First-principles data

Task: estimate the Boltzmann equation in PET-MAD, on a structure that the potential relaxed and DFT didn't, with Ca's mass set to 173 result for rhombohedral Ba2CaAl2O6 [R-3m] (temperature: 600, mass of: Ca, mass: 173.0).
Answer: wave-like tunneling fraction of κL at 600 K from the Boltzmann transport equation with a machine learning potential and one element's atomic mass altered 47.00 %, four-phonon scattering fraction for heat-carrying phonons at 600 K (BTE, MLIP, one element's mass changed) 14.0 %, phonon MFP at 50% κL accumulation at 600 K from the MLIP-based BTE with the atomic mass of one element modified 8.4 nm, lattice thermal conductivity along the a axis at 600 K from the Boltzmann transport equation using a machine learning interatomic potential, with the mass of one element altered 1.22 W/mK, MLIP-based phonon thermal conductivity in the b direction at 600 K from Boltzmann transport theory with one element's mass artificially altered 1.22 W/mK and MLIP-based κph parallel to c at 600 K from the Peierls–Boltzmann equation, with one element assigned a different atomic mass 1.08 W/mK